Simulation summary

crystal; space group; system; theory; spin moment at the Tm site [Bohr magnetons]
rock-salt TeTm; Fm-3m; 4f electrons in the valence; DFT-LDA; 1.14